## K2MnGeF6 in R-3, no. 148, (10-10) surface plane, 5.2 Å thick film
PBEsol results
maximum spin magnetic moment on a single atom: 4.122 μB

## AgSeO3 in P-1, no. 2, two-dimensional (2D) nanosheet, layer number N = 1
HSE12s results
calculated Eg (direct): 1.402 eV

## ZrS2I2 in C2/m, no. 12, two-dimensional (2D) nanosheet, 4 layers thick
HISS+SOC results
calculated Eg (direct): 2.548 eV

## Y2Co3ZnGe4 in P-4m2, neutral Zn-on-Y antisite, 30-atom cell, from the pure elements
MACE-MPA-0 (machine-learned potential) results
formation energy E_f: 3.52 eV

## YHfCu4 in P4/mmm, no. 123
HSE06 results
calculated band gap Eg: 0.00 eV

## Ti3S2SeTe3 in R3, no. 146
HSE06+D3(BJ) results
DOS within ~0.4 eV of EF: 0.309 states/eV per atom

## SrCa2Te3 in P-3m1
HSE06 results
cell length a: 4.585 angstrom
c: 11.23 angstrom

## Mn2SCl2 in C2/m, no. 12, neutral S_Mn, vs. pure elements, 30 atoms/cell
rVV10 results
formation energy E_f: 2.01 eV

## Zr4Nb2C3N3 in C2/m, no. 12, neutral V_Nb, vs. pure elements, 36 atoms/cell
HSE06 results
remark: doubtful: it includes the strain energy of another functional's geometry
formation energy E_f: 4.22 eV

## BaPdSbO6 in P312, no. 149, neutral Pd_i, 27-site supercell
r²SCAN results
DOS within ~0.4 eV of EF: 0.102 states/eV per atom

## Y2HfN3 in P-3m1, no. 164, Ta_Hf, substituted fraction x = 1/4
HSE06 results
DOS within ~0.4 eV of EF: 0.185 states/eV per atom

## ordered Hf1.5Ti2.5CN2 in P1, no. 1
PET-OMAD-S (machine-learned potential) results
transverse elastic wave velocity in the polycrystal: 3.655 km/s
Debye temperature derived from elastic moduli: 531.4 K